r²SCAN run on Zn23Tm6 (Fm-3m, no. 225) finished: Drude plasma frequency = 3.42 eV, rms band velocity at the Fermi level = 5.04 ×10⁵ m/s, ρ0λ product = 22.9 ×10⁻¹⁶ Ω m²
r²SCAN+rVV10 run on TaTi3S8 (R-3m, no. 166) finished: Drude plasma frequency = 2.64 eV, rms band velocity at the Fermi level = 3.70 ×10⁵ m/s, ρ0λ product = 27.8 ×10⁻¹⁶ Ω m², min. plasma freq. = 1.32 eV, ωp,max = 3.09 eV, product of bulk resistivity and mean free path (ρ0λ) along the optimal axis = 20.7 ×10⁻¹⁶ Ω m²
r²SCAN run on InZnPdRh (F-43m, no. 216) finished: Drude plasma frequency = 5.90 eV, rms band velocity at the Fermi level = 6.00 ×10⁵ m/s, ρ0λ product = 10.7 ×10⁻¹⁶ Ω m²
r²SCAN run on Sn3Au5La2 (C2/c, no. 15) finished: Drude plasma frequency = 3.37 eV, rms band velocity at the Fermi level = 4.79 ×10⁵ m/s, ρ0λ product = 22.4 ×10⁻¹⁶ Ω m², min. plasma freq. = 3.29 eV, ωp,max = 3.47 eV, product of bulk resistivity and mean free path (ρ0λ) along the optimal axis = 21.2 ×10⁻¹⁶ Ω m²
r²SCAN run on AuPdMg (Cm, no. 8) finished: Drude plasma frequency = 6.14 eV, rms band velocity at the Fermi level = 10.0 ×10⁵ m/s, ρ0λ product = 13.6 ×10⁻¹⁶ Ω m², min. plasma freq. = 4.60 eV, ωp,max = 7.57 eV, product of bulk resistivity and mean free path (ρ0λ) along the optimal axis = 9.36 ×10⁻¹⁶ Ω m²
r²SCAN run on Bi4Au3Pd2 (C2/m, no. 12) finished: Drude plasma frequency = 4.50 eV, rms band velocity at the Fermi level = 6.75 ×10⁵ m/s, ρ0λ product = 17.5 ×10⁻¹⁶ Ω m², min. plasma freq. = 3.67 eV, ωp,max = 5.19 eV, product of bulk resistivity and mean free path (ρ0λ) along the optimal axis = 13.5 ×10⁻¹⁶ Ω m²
r²SCAN run on Al2Ag6Mg (C2/c, no. 15) finished: Drude plasma frequency = 6.71 eV, rms band velocity at the Fermi level = 10.9 ×10⁵ m/s, ρ0λ product = 12.4 ×10⁻¹⁶ Ω m², min. plasma freq. = 6.40 eV, ωp,max = 6.95 eV, product of bulk resistivity and mean free path (ρ0λ) along the optimal axis = 11.9 ×10⁻¹⁶ Ω m²
r²SCAN run on Sn5In (P-1, no. 2) finished: Drude plasma frequency = 8.69 eV, rms band velocity at the Fermi level = 13.2 ×10⁵ m/s, ρ0λ product = 8.96 ×10⁻¹⁶ Ω m², min. plasma freq. = 7.86 eV, ωp,max = 9.11 eV, product of bulk resistivity and mean free path (ρ0λ) along the optimal axis = 8.29 ×10⁻¹⁶ Ω m²
r²SCAN run on Zn2Ni3B (C2/m, no. 12) finished: Drude plasma frequency = 4.92 eV, rms band velocity at the Fermi level = 4.70 ×10⁵ m/s, ρ0λ product = 10.9 ×10⁻¹⁶ Ω m², min. plasma freq. = 4.18 eV, ωp,max = 5.54 eV, product of bulk resistivity and mean free path (ρ0λ) along the optimal axis = 9.25 ×10⁻¹⁶ Ω m²
r²SCAN run on GaAu3Ba (I4mm, no. 107) finished: Drude plasma frequency = 4.08 eV, rms band velocity at the Fermi level = 6.07 ×10⁵ m/s, ρ0λ product = 20.0 ×10⁻¹⁶ Ω m², min. plasma freq. = 3.41 eV, ωp,max = 4.37 eV, product of bulk resistivity and mean free path (ρ0λ) along the optimal axis = 18.0 ×10⁻¹⁶ Ω m²
r²SCAN run on Nb2B (I4/mcm) finished: Drude plasma frequency = 4.48 eV, rms band velocity at the Fermi level = 4.38 ×10⁵ m/s, ρ0λ product = 11.6 ×10⁻¹⁶ Ω m², min. plasma freq. = 4.04 eV, ωp,max = 5.25 eV, product of bulk resistivity and mean free path (ρ0λ) along the optimal axis = 8.02 ×10⁻¹⁶ Ω m²
r²SCAN run on Sc4MgC2Te (P-6m2) finished: Drude plasma frequency = 2.58 eV, rms band velocity at the Fermi level = 3.91 ×10⁵ m/s, ρ0λ product = 34.0 ×10⁻¹⁶ Ω m², min. plasma freq. = 0.41 eV, ωp,max = 3.15 eV, product of bulk resistivity and mean free path (ρ0λ) along the optimal axis = 23.1 ×10⁻¹⁶ Ω m²